{"compound": "Ni2Mn3Fe(PO4)6", "space_group": "P1", "method": "r²SCAN+U", "energy of formation [eV per atom]": -2.1}
{"compound": "YCu2Ga5", "space_group": "Immm", "method": "DFT (r2SCAN)", "resistivity times mean free path along worst axis [×10⁻¹⁶ Ω m²]": 22.0}
{"compound": "monoclinic Na2BeB2O5", "space_group": "C2/c", "method": "DFT (r2SCAN)", "distance to the next valence band [eV]": 0.00}
{"compound": "C14H6CuN7", "space_group": "C2221", "method": "r²SCAN+rVV10", "energy of formation [eV per atom]": 0.2}
{"compound": "C2H8CdN4O8Re2S2", "space_group": "P-1", "method": "r²SCAN+rVV10", "field gradient Vzz (Cd) [×10²¹ V/m²]": 6.84, "field gradient's asymmetry (Cd)": 0.89}
{"compound": "monoclinic CsK3Ag2P2", "space_group": "Pm", "method": "hybrid DFT (HSE06)", "theoretical band gap [eV]": 1.7}
{"compound": "SrAgZn", "space_group": "P-6m2", "method": "DFT (r2SCAN)", "unscreened plasma energy of free electrons [eV]": 5.68, "least unscreened plasma energy over polarisations [eV]": 4.69, "lowest plasmon [eV]": 4.41, "width of clear window above plasmon [eV]": 0.00, "plasmonic quality −ε1/ε2 at 633 nm": 1.1, "sunlight absorbed by an opaque piece [%]": 27}
{"compound": "monoclinic Ba2Pd6InGe", "space_group": "C2/m", "method": "DFT (r2SCAN)", "volume [Å³ per atom]": 23}